Simulation summary

Within r2SCAN, the oxygen interstitial next to a carbon interstitial (O$_\text{i}$–C$_\text{i}$) in 4H-silicon carbide (P6$_{3}$mc) (4H polytype, charge +1, Cs symmetry, local vibrational mode: the highest of 4, mainly a stretch of C-C) is found to have a harmonic wavenumber of 1436 cm-1, a harmonic wavenumber (¹³C in place of ¹²C at the defect's C) of 1397 cm-1, a harmonic wavenumber (¹⁸O in place of ¹⁶O at the defect's O) of 1435 cm-1 and a harmonic wavenumber (¹³C in place of ¹²C at a C 1.43 Å from the defect's C) of 1424 cm-1.
Within rev-vdW-DF2, the band of the umbrella of SiH3 bonded to Si (2 modes per cell) at the reacting site after the step Si2H6(g) → SiH3* + SiH3* (at the two atoms of one dimer (bare Si and bare Si)) on otherwise H-terminated Si(001)-2×1 (2.4 nm² cell) (remark: the product may have lower forms) is found to have a harmonic wavenumber (intensity-weighted mean) of 828 cm-1.
Within rev-vdW-DF2, the band of the O-H stretch of weakly hydrogen-bonded OH bonded to Si (2 modes per cell) at the reacting site after the step O-H* + Si(nPr)Cl3 → O-Si(nPr)Cl2* + HCl on α-cristobalite SiO2(101) with 4.9 single silanols per nm² (1.6 nm² cell) (remark: such values missed their lab check in r2SCAN+rVV10; the product may have lower forms) is found to have a harmonic wavenumber (intensity-weighted mean) of 3600 cm-1.
Within rev-vdW-DF2, the band of the O-H stretch of hydrogen-bonded OH2 bonded to Al (the 4th highest in wavenumber of 6 such; one mode per cell) on AlN(0001) with a full mixed monolayer on the first-layer Al atoms (75% OH, 25% H$_{2}$O) (1.0 nm² cell) (remark: the slab has an unscreened polarization field) is found to have a harmonic wavenumber of 2644 cm-1.
Within rev-vdW-DF2, the band of the antisymmetric Si-H stretch of SiH3 bonded to Si (one mode per cell) at the reacting site after the step Si2H6(g) → Si2H5* + H* (at the two atoms of one dimer (bare Si and bare Si)) on clean Si0.25Ge0.75(001)-2×1 (2.5 nm² cell) (remark: the product may have lower forms) is found to have a harmonic wavenumber of 2147 cm-1.
Within HSE06 at r2SCAN's lattice, the hydrogen interstitial next to a carbon substitutional on oxygen (H$_\text{i}$–C$_\text{O}$) in β-gallium oxide (charge -1, at a 3-fold site of O, Cs symmetry, local vibrational mode: the highest of 4, mainly a stretch of C-H) is found to have a harmonic wavenumber of 3196 cm-1.
Within r2SCAN+rVV10, the band of the rock of GeH3 bonded to Si (mixed with the motion of the slab's own bonds; 2 modes per cell) at the reacting site after the step GeH4(g) → GeH3* + H* (at the two atoms of one dimer (bare Si and bare Si)) on clean Si0.5Ge0.5(001)-2×1 (2.5 nm² cell) (remark: the product may have lower forms) is found to have a harmonic wavenumber (intensity-weighted mean) of 467 cm-1 and a harmonic wavenumber with D in place of H of 381 cm-1.
Within HSE06 at r2SCAN's lattice, an oxygen interstitial (O$_\text{i}$) in bixbyite indium oxide (charge 0, C1 symmetry, local vibrational mode: the only one, mainly a stretch of O-O) (remark: its lab check passed, but had no case like this) is found to have a harmonic wavenumber of 1005 cm-1.
Si on Zr's site next to interstitial H in monoclinic ZrO2 (P21/c) (charge -1, C1 symmetry, local vibrational mode: the 5th highest of 6, a bend or wag of H across its bond to Si) was studied in r2SCAN, where its harmonic wavenumber equals 904 cm-1 and its harmonic wavenumber (³⁰Si in place of ²⁸Si at the defect's Si) equals 902 cm-1.
Within ωB97X-D3(BJ), gaseous AsF2Br (name: bromodifluoroarsine) is found to have a harmonic wavenumber (mode 1 of 6 in ascending order) of 181 cm-1, a harmonic wavenumber (mode 2 of 6 in ascending order) of 208 cm-1, a harmonic wavenumber (mode 3 of 6 in ascending order) of 292 cm-1, a harmonic wavenumber (mode 4 of 6 in ascending order) of 335 cm-1, a harmonic wavenumber (mode 5 of 6 in ascending order) of 697 cm-1 and a harmonic wavenumber (mode 6 of 6 in ascending order) of 723 cm-1.
Within r2SCAN, a vacancy of O next to interstitial H in rhombohedral LaAlO3 (R-3c) (charge +1, C2 symmetry, local vibrational mode: the highest of 3) (remark: the H fills the vacancy; rough, as the stretch pulls hard on its neighbours) is found to have a harmonic wavenumber of 1177 cm-1, a harmonic wavenumber (80-site cell, one k-point) of 1159 cm-1 and a harmonic wavenumber (D in place of the defect's H) of 867 cm-1.
Within HSE06-D3(BJ), the band of the Si-N stretch of NH2 bonded to Si (mixed with the motion of the slab's own bonds; one mode per cell) at the reacting site before the step N-H* + SiMe3Cl → N-SiMe2Cl* + CH4 on β-Si$_{3}$N$_{4}$(0001) with surface densities of 6.0 nm⁻² for NH$_{2}$ and 6.0 nm⁻² for NH (1.5 nm² cell) (remark: such values missed their lab check in r2SCAN+rVV10) is found to have a harmonic wavenumber of 851 cm-1.
Within r2SCAN, a silicon vacancy defect next to an oxygen antisite on the nitrogen site (VSi–ON) in disilicon dinitride oxide (Cmc2$_{1}$) (charge -3, C1 symmetry, further mode above the host's phonon bands: the 2nd highest of 2, largest on an N with 2 Si as neighbours) is found to have a harmonic wavenumber of 1239 cm-1.
Within PBEsol, the band of the bend of OH bonded to two Al (the 5th highest in wavenumber of 6 such; one mode per cell) on amorphous Al$_{2}$O$_{3}$ with a surface OH density of 7.2 nm⁻² (1.1 nm² cell) (remark: such values missed their lab check in r2SCAN+rVV10; one small patch, and a learned potential made the glass) is found to have a harmonic wavenumber of 850 cm-1.
A silicon substitutional on hafnium next to a silicon substitutional on hafnium (SiHf–SiHf) in monoclinic hafnium oxide (P2$_{1}$/c) (charge -2, C1 symmetry, local vibrational mode: the 2nd highest of 2, mainly a stretch of O-Si) was studied in r2SCAN (remark: its lab check passed, but had no case like this; may lie within the host's longitudinal optical band), where its harmonic wavenumber equals 859 cm-1, its harmonic wavenumber (³⁰Si in place of ²⁸Si at both of the defect's Si) equals 850 cm-1 and its harmonic wavenumber (¹⁸O in place of ¹⁶O at an O 1.66 Å from the defect's Si) equals 846 cm-1.
gaseous ZrOCl2⁺ (doublet, cation of: dichlorooxozirconium) was studied in ωB97X-D3(BJ), where its harmonic wavenumber (mode 1 of 6 in ascending order) equals 90 cm-1, its harmonic wavenumber (mode 2 of 6 in ascending order) equals 102 cm-1, its harmonic wavenumber (mode 3 of 6 in ascending order) equals 140 cm-1, its harmonic wavenumber (mode 4 of 6 in ascending order) equals 467 cm-1, its harmonic wavenumber (mode 5 of 6 in ascending order) equals 496 cm-1 and its harmonic wavenumber (mode 6 of 6 in ascending order) equals 716 cm-1.